In3Ga3S2Se4 in Cm, sheet, 1 layer
functional: rev-vdW-DF2
enthalpy of formation: -0.50 eV atom⁻¹